Simulation summary

compound; space group; functional; ordinary-ray index of refraction at a wavelength of 589 nm; RI at 589 nm (along c)
hexagonal Ca7 Cl2 H12; P-6; r²SCAN shifted to the HSE06 gap; 1.99; 1.96